Calculated properties

Formula	Symmetry	Functional	Enthalpy of formation [eV/atom]
Ca3ZnO	Pm-3m	DFT-r2SCAN	-1.33